{"formula": "Al_Sc in ScSi(010) (Sc termination, depth 2.6 Å)", "case": "axes c < a < b", "xc": "rev-vdW-DF2", "height of Al above the clean surface's top atoms [Å]": -2.82, "displacement of Al from the lattice site [Å]": 0.20, "distance from Al to the nearest Si [Å]": 2.62, "Bader charge of Al [e]": 1.10, "largest displacement of a host atom [Å]": 0.11}
{"formula": "gas-phase reaction NbO(OH)3 → NbO(OH)2 + OH", "xc": "CCSD(T)//PBE0-D3(BJ)", "remark": "not checked against measurements", "bond dissociation enthalpy at 298 K [kJ/mol]": 496.0}
{"formula": "GaAs (F-43m) with Si on 6.25% of the As sites (1.4×10²¹ cm⁻³)", "case": "periodic array of neutral dopants, at the undoped r2SCAN lattice, no spin-orbit coupling", "xc": "r²SCAN", "remark": "not checked against measurements", "dopant scattering potential for holes (rms matrix element times cell volume, between states 0.78 Å⁻¹ apart and 0.29 eV from the band edge) [eV Å³]": 84}
{"formula": "gas-phase reaction Rh(CH2CHCH2)3 + HCOOH → Rh(CH2CHCH2)2(HCOO) + CH3CHCH2", "xc": "ωB97X-D3(BJ)", "reaction entropy at 298 K and 1 bar [J/(mol K)]": 10.6, "zero-point contribution to the reaction enthalpy [kJ/mol]": -2.6}
{"formula": "gas-phase dissociative electron attachment e⁻ + MeSO3H → CH3SO2 + OH⁻", "case": "parent molecule: methanesulfonic acid", "xc": "B2GP-PLYP-D3(BJ)//ωB97X-D3(BJ)", "remark": "not checked against measurements", "thermochemical threshold energy at 0 K [eV]": 1.91}
{"formula": "amorphous InGaZnO4 (cooled at 270 K/ps)", "case": "In atom (bonded to 5 O; 2.64 Å from the defect) at an O vacancy holding one H (charge +1; as H on metal; the missing O was bonded to 2 In and 2 Zn; nearest metals Zn at 1.8 Å, Zn at 1.8 Å, In at 2.6 Å, In at 2.7 Å and Ga at 2.8 Å)", "xc": "HSE06 on r²SCAN geometries", "remark": "such values missed their lab check, which had only other elements; a learned potential made the glass", "quadrupole coupling C_Q of ¹¹⁵In [MHz]": 309}
{"formula": "amorphous In-Ga oxide (In:Ga = 3:1)", "case": "In atom (neighbours O at 2.06, 2.11, 2.16, 2.25 and 2.32 Å; H at 1.89 Å; nearest metal In at 3.26 Å; 1.89 Å from the defect) at interstitial H (charge -1; as H on metal; nearest metals In at 1.9 Å, In at 2.0 Å, Ga at 3.0 Å, In at 3.1 Å and In at 3.4 Å)", "xc": "HSE06 ΔSCF on r²SCAN geometries", "remark": "not checked against measurements; a learned potential made the glass; usually not the lowest form at this charge; includes a lasting rearrangement of the glass; without the cell's charged background, about 0.2 eV higher per unit of positive charge", "core-level In 3d binding-energy shift (relative to its element's mean in the defect-free film) [eV]": -0.53}
{"formula": "wurtzite-type GaN with boron substituted on 8.33% of the cation sites", "case": "stress-free, one quasi-random Ga44B4N48 cell, single domain", "xc": "PBEsol", "remark": "not checked against measurements", "elastic constant C11 [GPa]": 364, "elastic constant C12 [GPa]": 132, "elastic constant C13 [GPa]": 97, "elastic constant C33 [GPa]": 397, "elastic constant C44 [GPa]": 98}
{"formula": "aqueous cleavage of the Si-O bond of Si((CH2)3NH2)(OH)2-OSiH3 (a cluster model of a low-k film or a silane's monolayer) by OH⁻", "case": "3 further explicit waters, etchant at 1 mol/L, associative path", "xc": "r²SCAN-D4/SMD//B3LYP-D4", "remark": "this method missed its lab check; the change with temperature is unreliable", "log10 of the Eyring rate per bond in s⁻¹ (80 °C, 1 mol/L of etchant)": 2.9}
{"formula": "initially bare Ru(0001), after adsorbing 15.9 Br per nm²", "case": "removal of one surface atom as RuBr4(g), 0.76 nm² cell", "xc": "r²SCAN+rVV10", "remark": "not checked against measurements; a rebuilt layer, which a real surface needn't reach; an upper bound; r2SCAN+rVV10's magnetism here may be an artefact", "removal energy (at the easiest site found, with any ligands taken from the surface) [eV]": 2.64}
{"formula": "4H-silicon carbide", "sg": "P6_3mc, no. 186", "case": "vacancy-oxygen pair (V(Si)–O(C)), on the hexagonal site of C and the quasi-cubic site of Si, net spin 2 μB at charge 0 and 1 μB at charge -1", "xc": "HSE06", "remark": "such barriers missed their lab check, and real ones can be far lower", "Marcus capture barrier (electron capture at charge 0) [eV]": 0.53, "Marcus capture barrier (hole capture at charge -1) [eV]": 2.02}
{"formula": "the aqueous cleavage of the Si-N bond of Si(NH2)2(OH)-NHSiH3 (a cluster model of silicon nitride) by H2SO4", "case": "3 further explicit waters, etchant at 1 mol/L, its parts already together, associative path", "xc": "ωB97M-V/C-PCM//B3LYP-D4", "remark": "this method missed its lab check; probably overstates the barrier, as another protonated group would leave first; ωB97M-V's Si-N barriers are far below those from measured etch rates", "Gibbs energy barrier at 25 °C (largest rise from the reactants or any minimum reached first) [kJ/mol]": 44.9, "log10 of the Eyring rate per bond in s⁻¹ (25 °C, 1 mol/L of preassociated etchant)": 4.9}
{"formula": "the reaction RhH(PF3)* → Rh(PF3)* + H* on Rh(111)", "xc": "rev-vdW-DF2", "remark": "this method missed its lab check; a ligand is bound by another atom than usual", "activation barrier from the adsorbed reactant [eV]": 0.22}
{"formula": "reaction of HF2⁻(aq) with the low-k SiOCH model cluster Si(OSiH3)(OH)2-CH3 that cleaves the Si–C bond", "case": "3 further explicit waters, etchant at 1 mol/L, an alternative to the lowest path found, associative path", "xc": "LC-ωPBE-D3(BJ)/SMD//B3LYP-D4", "remark": "this method missed its lab check", "Gibbs energy barrier at 25 °C (largest rise from the reactants or any minimum reached first) [kJ/mol]": 167.7}
{"formula": "a-InGaO (In:Ga = 1:1)", "case": "In atom (bonded to 6 O; 2.85 Å from the defect) at interstitial H (charge -1; as a hydroxyl; nearest metals Ga at 2.3 Å, In at 2.5 Å, In at 2.7 Å, In at 2.7 Å and In at 2.9 Å)", "xc": "LAK on r²SCAN geometries", "remark": "such values missed their lab check, which had only other elements; a learned potential made the glass; metals trap two of the electrons, and in HSE06 such forms are almost never as stable as charge +1; the sign means little, as η is near 1", "quadrupole coupling C_Q of ¹¹⁵In [MHz]": -171}
{"formula": "bare Pt(111) slab", "case": "one impact of a neutral 4 eV Xe atom, incident at 45° from the normal, on a line that passes 1.84 Å from Pt at the top and 1.91 Å from Pt at the top, slab at 0 K, depths below the host's highest atom, negative above it", "xc": "r²SCAN molecular dynamics", "remark": "one trajectory, not a mean", "kinetic energy of the projectile (at 1.3 fs) [eV]": 4.06, "kinetic energy of the projectile (at 27.2 fs) [eV]": 4.09, "kinetic energy of the projectile (at 53.7 fs) [eV]": 4.11, "kinetic energy of the projectile (at 80.2 fs) [eV]": 4.01, "kinetic energy of the projectile (at 107.4 fs) [eV]": 3.61, "kinetic energy of the projectile (at 136.7 fs) [eV]": 2.52}